Calculated properties

We ran r2SCAN on an O atom (bonded to 3 In and 1 Ga; 3.02 Å from the defect) at an O vacancy (charge 0; the missing O was bonded to 2 In and 1 Zn; nearest metals In at 1.8 Å, In at 1.9 Å, Zn at 2.0 Å, Ga at 3.0 Å and Zn at 3.4 Å) in a-InGaZnO4 obtained at a quenching rate of 3 K ps⁻¹ (remark: such values missed their lab check; a learned potential made the glass) and found that its ¹⁷O quadrupole coupling C_Q (eQV_zz/h) is 2.27 MHz and its quadrupole asymmetry parameter η is 0.80.